Simulation summary

CdCoO2 (space group Pmmm)
functional: LDA (VWN)
largest spin moment on one atom: 2.436 μB

trigonal AlIn₄N₆Sc (space group No. 156)
functional: DFT (PBEsol)
hole mass (harmonic mean over directions): 0.327 m_e

germanium monosulfide, two-dimensional (2D) nanosheet, -1.5% biaxial strain in its plane
functional: DFT (PBE)
remark: without LO-TO splitting
highest zone-center phonon frequency: 330 cm-1

tetragonal CdMg₂O₄Zn (space group No. 123), +3% biaxial strain in the (001) plane, other dimensions held
functional: DFT (PBEsol)
energy relative to the unstrained cell: 18.27 meV/atom
mean in-plane stress, positive in tension: 8.910 GPa